DFT results

Compound	Space group	Case	Functional	Remark	Result
PbSiGe2	No. 160	-	MS2	-	N(E) within ~0.4 eV of E_F 0.133 states/eV per atom
VSe2	-	sheet, under +1.5% of biaxial strain in its plane	r2SCAN meta-GGA	not the ground state	N(E) within ~0.4 eV of E_F 0.473 states/eV per atom; spin polarisation in the vicinity of the Fermi level 58.41 %; maximum site-projected spin moment 1.226 Bohr magnetons